Calculated properties

With HSE06, we obtain for a Ge-for-Al substitution paired with an Al monovacancy in wurtzite AlN in P63mc, #186 (charge 0, spin 1, about C1 symmetry, nucleus: Ge with 4 N at 1.79 to 1.90 Å, part of the defect, 3.75 Å from the atom with the most spin) a nuclear quadrupole coupling constant C_Q of ⁷³Ge of 35.8 MHz, a quadrupolar asymmetry parameter η_Q of 0.22, a Voronoi spin population of the atom of 0.000 electrons and a d-orbital spin population in the atom's PAW sphere of 0.001 electrons.
With r2SCAN+rVV10//rev-vdW-DF2, we obtain for MoBr4 on Mo(110) with 10.7 preadsorbed H atoms per nm² (supercell area of 1.12 nm²) (remark: the same calculation in rev-vdW-DF2 missed its lab check on clean surfaces; it may split as it lands) an energy of adsorption (negative = exothermic) of -5.15 eV.
With HSE06 on r2SCAN geometries, we obtain for an O atom (bonded to 1 In and 2 Ga; 2.93 Å from the defect) at an O vacancy with one H 3.4 Å away (charge +1; as H on metal; the missing O was bonded to 1 In and 3 Ga; the metals nearest to the vacant site are Ga at 1.8 Å, Ga at 2.0 Å, Ga at 2.2 Å, In at 2.7 Å and Ga at 3.3 Å) in amorphous indium gallium oxide with an atomic In:Ga ratio of 1:2 (remark: such values missed their lab check; a learned potential made the glass) a C_Q (e²qQ/h) of ¹⁷O of 4.66 MHz.
With HSE06-D3(BJ)//r2SCAN+rVV10, we obtain for the etch step (*Ge)(*Si)(*SiH)Ge(OH) + H2O(g) → (*Ge)(*SiH)Ge(OH)2 + *SiH (H2O breaking the Ge-Si back bond) on Si0.5Ge0.5(100)-(2×1):H (one H per dimer atom) (Ge bound before reaction to one O (1.81 Å), two Si (2.40 and 2.48 Å) and another Ge (2.45 Å), of which the 2.40 Å bond breaks, 1.22 nm² in-plane cell) (remark: not checked against measurements; one random arrangement of the alloy) an adsorption energy E_ads before reaction (negative = exothermic) of -0.45 eV and an energy of reaction (infinitely separated reactants to product) of 0.43 eV.
Calculations on an O atom (in OH; bonded to H, and to 3 Pd of the surface) of the adsorbed product of the step H2O → OH* + H* (H2O dissociates at a bond to H) on clean Pd(111) (adsorption density 0.95 nm⁻²) with PBEsol ΔSCF on r2SCAN+rVV10 geometries (remark: not checked against measurements; the product may have lower forms) yield a work-function-corrected O 1s binding energy shift vs. O with 2 bonded H neighbours in H2O vapour (Φ of the adsorbate-free surface added) of -3.81 eV.
Calculations on the reaction IrCp(CO)2* → Ir(CO)2* + (Cp)* on Ir(111) precovered with 1.9 (Cp) per nm² (1.61 nm² cell) with rev-vdW-DF2 (remark: the layer has a lower arrangement that the search missed) yield a length of the breaking Ir-C bond in the transition state of 2.56 angstrom, an abs(ν_imag) at the TS, rigid slab of 238 cm⁻¹, a q_Bader(ads) at the TS of -0.34 e and a ZPE correction to E_a,fwd of -0.04 eV.
With transition-state theory on RPBE with r2SCAN+rVV10's prefactor, we obtain for a single Ti adatom on Cu(110) under 3% of biaxial compression (remark: not checked against measurements; the adatom is metastable, as it's lower once it enters or rearranges the surface; the prefactor is assumed, and may be tenfold off) a k_ex per path, adatom ↔ surface atom (T = 25 °C) of 9.5e+10 s⁻¹.
Calculations on the aqueous cleavage of the Si-N bond of Si(NH2)2(OH)-NH2 (a cluster model of silicon nitride) by HF with HCl (3 further explicit waters, etchant at 1 mol/L, its parts already together, associative path) with LC-ωPBE-D3(BJ)/SMD//B3LYP-D4 (remark: this method missed its lab check; ωB97M-V's Si-N barriers are far below those from measured etch rates) yield a maximum Gibbs energy rise from the reactants or any minimum to a later transition state at 25 °C of 45.7 kJ mol⁻¹ and a per-bond log10 TST rate (rate in s⁻¹) for 1 M preassociated etchant at T = 25 °C of 4.8.